Crystal	Symmetry	System	Functional	Remark	Result
Pd7ZnAs2Te2	C2/m	Pt substituting for Pd (6-fold site), 1 in 28	PBEsol	-	average DOS within approximately ±0.4 eV of the Fermi level 0.439 states/eV per atom
Ca3Ga3Si	P-1	neutral Ga vacancy (next to 2 Ga), 28-atom cell	r2SCAN	-	average DOS within approximately ±0.4 eV of the Fermi level 0.479 states/eV per atom
AgAl4	I4/mmm, tetragonal	Pd incorporated on the Ag sublattice, 1 of 5 replaced	r2SCAN	doubtful	average DOS within approximately ±0.4 eV of the Fermi level 0.300 states/eV per atom
MgSc2Pt2	P4/mbm, tetragonal	neutral Pt-site vacancy, 30 atoms per supercell	r2SCAN	-	average DOS within approximately ±0.4 eV of the Fermi level 0.704 states/eV per atom
SrCa2LaIr	P2/m	Rh substituting for Ir, 1 in 6	HSE06	-	average DOS within approximately ±0.4 eV of the Fermi level 0.621 states/eV per atom
PtPd2Te6	P-3m1	neutral C interstitial, 36-atom cell	r2SCAN	-	average DOS within approximately ±0.4 eV of the Fermi level 0.419 states/eV per atom
HfZr2B6	P-31m, trigonal	-	SG4	-	average DOS within approximately ±0.4 eV of the Fermi level 0.099 states/eV per atom
TaTiMoAl8Ni	P3m1	-	r2SCAN	-	average DOS within approximately ±0.4 eV of the Fermi level 0.386 states/eV per atom; formation energy referenced to the P3m1 phases of Ta2MoAl8Ni and Ti2MoAl8Ni -7.733 meV per atom
Pt6GaGe	I-42m, tetragonal	neutral Ga-on-Ge antisite defect, 32 atoms per supercell	TM	-	average DOS within approximately ±0.4 eV of the Fermi level 0.503 states/eV per atom
NbSe2	P-6m2	Sr substituting for Nb (site 1 of 3), 1 in 12	rVV10	-	average DOS within approximately ±0.4 eV of the Fermi level 0.677 states/eV per atom
SrAu3Ag2	P6/mmm	-	r2SCAN+D4+SOC	-	average DOS within approximately ±0.4 eV of the Fermi level 0.371 states/eV per atom
Si3CGe2	P3m1, trigonal	neutral Ge-site vacancy (site 1 of 2), 24 atoms per supercell	LDA	-	average DOS within approximately ±0.4 eV of the Fermi level 0.251 states/eV per atom
LaCr2Si2C	P4/mmm	Sb substituting for Cr, 1 in 8	HSE06	doubtful: the cell isn't fully relaxed	average DOS within approximately ±0.4 eV of the Fermi level 0.273 states/eV per atom; spin polarisation near the Fermi level 29.91 %; net spin magnetization integrated over the cell 16.24 μB; maximum local spin moment 2.853 μB
AlB2-type HfB2	-	-	r2SCAN	-	average DOS within approximately ±0.4 eV of the Fermi level 0.094 states/eV per atom
SnGe5	C2221, orthorhombic	-	LDA	-	average DOS within approximately ±0.4 eV of the Fermi level 0.044 states/eV per atom
TaPd	P4/mmm, tetragonal	-	PBEsol	-	average DOS within approximately ±0.4 eV of the Fermi level 0.704 states/eV per atom
Au3CuSn4	P-3m1, trigonal	neutral Au-site vacancy (site 3 of 4), 48 atoms per supercell	r2SCAN	-	average DOS within approximately ±0.4 eV of the Fermi level 0.347 states/eV per atom
Au3In3BiSb2	P3m1, trigonal	Hg incorporated on the Au sublattice (next to 4 In and 4 Sb), 1 of 12 replaced	r2SCAN	-	average DOS within approximately ±0.4 eV of the Fermi level 0.386 states/eV per atom
Al6N3P2As	Pm, monoclinic	neutral N-on-P antisite defect (site 1 of 2), 24 atoms per supercell	PBEsol	-	average DOS within approximately ±0.4 eV of the Fermi level 0.057 states/eV per atom
ScInTe2	R3m, rhombohedral	-	LDA	doubtful: the average over energy may be far from the value at the Fermi level itself, and can even change the other way	average DOS within approximately ±0.4 eV of the Fermi level 0.238 states/eV per atom
Ca2Ni4InSi3	P-4m2, tetragonal	neutral Si-on-Ni antisite defect (site 3 of 3), 30 atoms per supercell	HSE06	-	average DOS within approximately ±0.4 eV of the Fermi level 0.374 states/eV per atom
Na3Li3Zn2NiO6	P31m	-	r2SCAN	-	average DOS within approximately ±0.4 eV of the Fermi level 0.185 states/eV per atom; spin polarisation near the Fermi level -99.99 %; maximum local spin moment 1.555 μB; formation energy referenced to the P3m1 phases of NaLiZnO2 and NaLiNiO2 27.12 meV per atom
ZrMoSeTe3	P3m1, trigonal	neutral Mo-on-Zr antisite defect, 24 atoms per supercell	optB86b-vdW	-	average DOS within approximately ±0.4 eV of the Fermi level 0.446 states/eV per atom
Mg9In2Al	P4/mmm, tetragonal	Cd incorporated on the Mg sublattice (site 1 of 4), 1 of 36 replaced	r2SCAN+SOC	-	average DOS within approximately ±0.4 eV of the Fermi level 0.372 states/eV per atom
Nb3WS8	Cm, monoclinic	Sc incorporated on the Nb sublattice (site 3 of 3), 1 of 12 replaced	rev-vdW-DF2	-	average DOS within approximately ±0.4 eV of the Fermi level 0.508 states/eV per atom
Nb3Mo5CN7	Pm	neutral Nb-on-Mo antisite (site 1 of 5), 32-atom cell	rev-vdW-DF2	-	average DOS within approximately ±0.4 eV of the Fermi level 0.294 states/eV per atom
Fe5Si3	Im-3m	Mn substituting for Fe (next to 8 Fe), 10% Mn	HSE06	-	average DOS within approximately ±0.4 eV of the Fermi level 0.172 states/eV per atom; spin polarisation near the Fermi level 99.59 %; net spin magnetization integrated over the cell 7 μB; maximum local spin moment 3.376 μB
Ni2B	Fm-3m, cubic	neutral Ni-site vacancy, 24 atoms per supercell	MS-PBEl	-	average DOS within approximately ±0.4 eV of the Fermi level 0.369 states/eV per atom
Cu2Ti3CrS8	R-3m, rhombohedral	neutral Cr-on-Ti antisite defect, 28 atoms per supercell	PBEsol	not the ground state	average DOS within approximately ±0.4 eV of the Fermi level 0.358 states/eV per atom; maximum local spin moment 2.572 μB
Zr3C2Si	P63/mmc, hexagonal	-	BEEF-vdW	-	average DOS within approximately ±0.4 eV of the Fermi level 0.296 states/eV per atom
In5S8	I-4m2, tetragonal	-	HISS	-	average DOS within approximately ±0.4 eV of the Fermi level 0.614 states/eV per atom
MgSc4C2S	P-6m2	neutral S-on-C antisite, 32-atom cell	PBEsol	-	average DOS within approximately ±0.4 eV of the Fermi level 0.534 states/eV per atom